{"compound": "Rh(CH3C(O)CHC(CH2)O)(acac) adsorbed on Rh(111)", "system": "acac: acetylacetonate", "method": "rev-vdW-DF2", "total net Bader charge summed over the adsorbate atoms [e]": -0.70, "Δφ on adsorption at 1.57 nm² per adsorbate [eV]": -1.06, "maximum harmonic vibrational wavenumber of the adsorbate [1/cm]": 3059}
{"compound": "amorphous Ga-Zn oxide (Ga:Zn = 2:1)", "system": "Ga atom (bonded to 4 O at 1.83 to 1.92 Å) (the higher in coupling of 2 such), defect-free, quenched sample 1", "method": "DFT-r2SCAN", "remark": "such values missed their lab check; a learned potential made the glass; the sign means little, as η is near 1", "NQCC C_Q for Ga-71 [MHz]": 15.7, "electric field gradient asymmetry parameter": 0.98}
{"compound": "MoO(NH3)Cl2* → MoO(HCl)(NH2)Cl* on the Mo/N-terminated β-Mo2N(001) surface", "method": "rev-vdW-DF2", "remark": "this method puts whole depositions too far uphill", "reaction energy with each species adsorbed separately [eV]": 1.42}
{"compound": "alpha-GeTe", "system": "Pt interstitial defect, with the pure elements as reservoirs", "method": "r2SCAN+rVV10 with HSE06 band edges", "remark": "a lower state may be missing; not checked against measurements", "formation energy (EF = Eg/2) [eV]": 0.71, "ground-state defect charge for EF − EV = Eg/2 [e]": 0.00}
{"compound": "a-Al2O3 with 7.2 F/nm²", "system": "ligand transfer F* + BCl3 → Cl* + BFCl2, which hands Cl to a top Al atom (originally bonded to 2 O and 2 F), 1.11 nm² cell", "method": "transition-state theory on RPBE//r2SCAN+rVV10", "remark": "r2SCAN+rVV10 missed its lab check on barriers; a barrierless path may exist; a lower path may exist; one patch of a glass that a learned potential made; the surface is metastable, as it has a lower form", "common logarithm of the reaction frequency per free site in s⁻¹ at 150 °C, gas supplied at 1 Torr": -5.1, "common logarithm of the reaction frequency per free site in s⁻¹ at 250 °C, gas supplied at 1 Torr": -3.8, "common logarithm of the reaction frequency per free site in s⁻¹ at 350 °C, gas supplied at 1 Torr": -3.0}
{"compound": "hcp Ru", "space_group": "P63/mmc", "system": "Ge on Ru's site next to a vacancy of Ru, in the lowest form on its migration path", "method": "DFT-r2SCAN", "remark": "a rival form or path lies close; the same calculation in PBEsol missed its lab check", "relaxation volume [Å³]": -3.2}
{"compound": "bare Pt(111)", "system": "one impact of a neutral 6.8 eV Xe atom, incident at 30° from the normal, on a line that passes 1.38 Å from Pt at the top and 1.12 Å from Pt at the top, slab at 0 K, depths below the host's highest atom, negative above it", "method": "r2SCAN molecular dynamics", "remark": "one trajectory, not a mean", "slab kinetic energy at 370.7 fs [eV]": 1.68}
{"compound": "clean (10-10) face of GaN", "system": "reaction AsH3(g) → AsH2* + H* (dissociative adsorption; AsH2 goes to the Ga atom and H to the N atom) at two bonded surface atoms (bare Ga and bare N), 1.32 nm² cell", "method": "RPBE//r2SCAN+rVV10", "remark": "r2SCAN+rVV10 missed its lab check on barriers; a higher saddle may lie on the way", "activation barrier relative to the adsorbed state [eV]": 0.70, "TS energy vs. separated reactants [eV]": 0.45, "reverse activation barrier Ea(rev) [eV]": 2.36}
{"compound": "gaseous Ir(acac)3", "system": "name: tris(acetylacetonato)iridium", "method": "ωB97X-D3(BJ)", "iridium–oxygen distance (centre to ligand) [Å]": 2.014, "smallest O–Ir–O bond angle [degrees]": 88, "θ_max(O–Ir–O) [degrees]": 176}
{"compound": "addition MoO2F2(g) + Si2H6(g) → MoO(SiH3O)(SiH3)F2(g)", "method": "PW6B95-D3(BJ)//ωB97X-D3(BJ)", "remark": "not checked against measurements", "molar reaction enthalpy ΔrH at T = 298 K [kJ mol⁻¹]": -65.1}
{"compound": "β-Ga2O3 (C2/m) containing Ta_Ga defects at 9.5×10²⁰ cm⁻³ (2.5% of all Ga sites)", "system": "periodic array of neutral dopants, site beside 6 O, at the undoped r2SCAN lattice, no spin-orbit coupling", "method": "DFT-r2SCAN", "remark": "the same calculation in HSE06 missed its lab check", "computed Eg(doped) − Eg(undoped), taken between host-like band edges [eV]": 0.050}
{"compound": "a-InGaO (In:Ga = 2:1)", "system": "O atom (bonded to 3 In and 1 Ga; 3.00 Å from the defect) at interstitial H (charge -1; as a hydroxyl; nearest metals Ga at 2.3 Å, In at 2.6 Å, Ga at 2.7 Å, In at 3.0 Å and Ga at 3.5 Å)", "method": "LAK on r2SCAN geometries", "remark": "such values missed their lab check; a learned potential made the glass; it may ionize in a larger cell; metals trap two of the electrons, and in HSE06 such forms are almost never as stable as charge +1; includes a lasting rearrangement of the glass", "¹⁷O quadrupolar coupling constant C_Q [MHz]": 1.36}
{"compound": "asymmetric Σ3 (55-1)/(117) grain boundary with a [1-10] tilt axis in bcc W", "method": "PBEsol + spin-orbit coupling + Landauer transport", "remark": "the same calculation in r2SCAN missed its lab check", "specific resistance (resistance × area) [fΩ m²]": 1.74, "R̄ (incident from (55-1) grain) [%]": 56.2, "R̄ (incident from (117) grain) [%]": 59.2, "Landauer G/A [×10¹⁵ S/m²]": 0.3323}
{"compound": "bulk ZnO (P63mc) in which niobium occupies 6.25% of the zinc positions (impurity density 2.6×10²¹ cm⁻³)", "system": "periodic array of neutral dopants, at the undoped r2SCAN lattice, no spin-orbit coupling", "method": "HSE06 on r2SCAN geometries", "remark": "not checked against measurements", "computed undoped host band gap [eV]": 2.514}
{"compound": "amorphous InGaZnO4 network", "system": "reaction In-O + H2O → In-OH + H-O of one molecule with one In-O bond, at one 2.1 Å bond picked for a low product, with the attacked In bonded to 5 O, and the leaving O to 2 In and 2 Zn at angles of 101°, 119° and 128° to the bond", "method": "PBE0-D3(BJ) on r2SCAN+rVV10 geometries", "remark": "the same calculation in r2SCAN+rVV10 missed its lab check on reaction energies; a learned potential made the glass; other bonds change too; the search is unsure in glasses with a metal; the molecule falls apart with no barrier; the attacked bond doesn't fully break", "reaction energy ΔE referenced to the isolated molecule and the bare glass, negative if favorable [eV]": -0.65}
{"compound": "YSi", "space_group": "Cmcm, no. 63", "system": "C interstitial defect", "method": "DFT-r2SCAN", "remark": "not checked against measurements", "formation energy relative to the most stable C site in the extreme Y-rich limit, where a native defect has zero formation energy [eV]": 0.86, "formation energy relative to the most stable C site in the extreme Si-rich limit, where a native defect has zero formation energy [eV]": 0.00, "formation energy above that of the most favorable C site, for chemical potentials at the middle of their allowed range [eV]": 0.00}
{"compound": "cyclo[CH2CH2CH2CH2CH2] adsorbed on Si-terminated C54-TiSi2(111)", "method": "detailed balance with unit sticking on optB88-vdW//rev-vdW-DF2", "remark": "the same calculation in rev-vdW-DF2 missed its lab check on binding energies", "log10 of the desorption rate constant in s⁻¹ at 200 °C": 10.9, "log10 of the desorption rate constant in s⁻¹ at 300 °C": 11.6, "log10 of the desorption rate constant in s⁻¹ at 400 °C": 12.1}
{"compound": "a-GaZnO (Ga:Zn = 1:5)", "system": "Ga atom (bonded to 4 O; 3.69 Å from the defect) at an O vacancy holding two H (charge 0; as two H on metals; the missing O was bonded to 2 Ga and 1 Zn; nearest metals Ga at 1.7 Å, Zn at 1.9 Å, Ga at 2.9 Å, Zn at 3.4 Å and Zn at 3.6 Å)", "method": "DFT-r2SCAN", "remark": "such values missed their lab check; a learned potential made the glass; includes a lasting rearrangement of the glass", "NQCC C_Q for Ga-71 [MHz]": 20.7, "electric field gradient asymmetry parameter": 0.61}
{"compound": "gaseous PtI3", "system": "name: platinum triiodide", "method": "r2SCAN-D4//ωB97X-D3(BJ)", "remark": "not checked against measurements; probably a little low, as the bonds to iodine come out too short", "E(neutral) − E(anion) with both at the neutral equilibrium geometry [eV]": 3.32}
{"compound": "formation of HCl* and Al* from AlCl* and H* on the Al-terminated Al3Ti (110) facet", "method": "rev-vdW-DF2", "remark": "this method missed its lab check", "barrier height from the separately adsorbed reactants [eV]": 1.96}
{"compound": "vacuum-separated HfO2 (111) slab containing 5 cation planes and constructed from the non-centrosymmetric orthorhombic structure (space group Pca2_1)", "system": "polar axis c, with 6 H2O taken up on each face per 45 Å² cell", "method": "r2SCAN+rVV10", "remark": "not checked against measurements", "average bond length of 3-fold coordinated O at the negative polar surface [Å]": 2.10, "avg. O Bader charge (bound to 3 cations, negative polar face) [e]": -1.31, "average bond length of 4-fold coordinated O at the negative polar surface [Å]": 2.17, "avg. O Bader charge (bound to 4 cations, negative polar face) [e]": -1.34, "average M–OH bond length for OH attached to 1 metal center at the P− surface [Å]": 2.08, "mean atoms-in-molecules (AIM) charge of OH linked to 1 cation on the negatively poled face [e]": -0.66}
{"compound": "SiF2I2 adspecies on the Si termination of Mo3Si(110)", "method": "RPBE//rev-vdW-DF2", "remark": "the same calculation in rev-vdW-DF2 missed its lab check on binding energies; some starts fell apart, so it may be short-lived", "harmonic Gibbs free energy of adsorption at 10 Pa and 200 °C [eV]": 0.80, "harmonic Gibbs free energy of adsorption at 10 Pa and 300 °C [eV]": 1.06, "harmonic Gibbs free energy of adsorption at 10 Pa and 400 °C [eV]": 1.32}
{"compound": "CH4* → CH3* + H* on Al/Ni-terminated NiAl(110)", "method": "rev-vdW-DF2", "transition-state C–H bond length for the bond being broken [Å]": 1.61, "absolute value of the transition-state imaginary frequency, frozen slab [1/cm]": 1029, "Q_ads^TS (Bader, net) [e]": -0.24, "zero-point energy correction to the forward activation energy [eV]": -0.14}
{"compound": "MgO (bulk)", "space_group": "Fm-3m", "system": "etch reaction MgO(s) + 2 HCl(g) + 2 CO(g) → MgCl2(CO)2(g) + H2O(g)", "method": "ωB97M-V//r2SCAN+rVV10", "remark": "only r2SCAN+rVV10 has a lab check's verdict", "net reaction energy per atom removed [eV]": 0.70}